DFT results

| Compound | Symmetry | System | Method | Result |
|---|---|---|---|---|
| Ta6CrRu | I4/mmm | (100) surface, 6.7 Å film | HSE06 | theoretical band gap 0.0 eV |
| Sr2PdAg | P21/m, no. 11 | - | r2SCAN | theoretical band gap 0.0 eV |
| Mo3Zn2N | P4132, no. 213 | (001) facet, 10.1 Å thick | r²SCAN+D3(BJ) | theoretical band gap 0.0 eV |
| ZrCu4Zn | F-43m, no. 216 | neutral zirconium on the copper site (Zr_Cu), 24-atom supercell, referenced to the pure elements | r2SCAN | E_f 2.3 eV |
| Sc2SbBi | Pbcm, no. 57 | germanium-for-bismuth substitution (Ge_Bi), on 1 of 8 sublattice sites | HSE12s | density of states within about 0.4 eV of the Fermi energy 0.135 states/eV per atom |
| tungsten diphosphide | Cmc21, no. 36 | chromium-for-tungsten substitution (Cr_W), on 1 of 12 sublattice sites | MACE-MPA-0 (machine-learned potential) | ΔE_sub 0.4 eV |
| Ti2FePt | P4/mmm, no. 123 | (110) facet, 4.0 Å thick | mBEEF | theoretical band gap 0.0 eV |
| Y2Mn2Ga2B | C2/m, no. 12 | - | r2SCAN | ΔH_f -0.3 eV/atom |